Computed values

Y2Sc3O7 (C2/m, no. 12); r²SCAN; energy width ΔE of the transparent range above the lowest plasmon resonance 3.87 eV; hyperbolic bandwidth 0.27 eV; metric chroma (C*) 22; lightness L* 33; a* (CIE 1976 L*a*b*) 21; b* component in CIE L*a*b* color space 2